Computed values

When Pb2HfTiO6 (space group Imm2) (at 8 GPa) is calculated with HSE06 hybrid DFT, the calculated smallest direct gap is 3.102 eV.

We ran r²SCAN+rVV10 on HfSnS2Se2 (space group Pm) and found that its energy of formation is -1.06 eV per atom.

We ran SCAN on Mn2FeSn (space group F-43m) and found that its density of states within about 0.2 eV of the Fermi level is 1.234 states/eV per atom, its mean Fermi velocity is 2.299 10⁵ m/s, its spin polarisation near the Fermi level is -66.61 % and its largest spin moment on one atom is 3.565 μB.

We ran HSE06 hybrid DFT on NbMoPd (space group P4/nmm) (+2% biaxial strain in the (001) plane, other dimensions held) and found that its lowest optical phonon at the zone centre (negative if imaginary) is 99.87 cm⁻¹.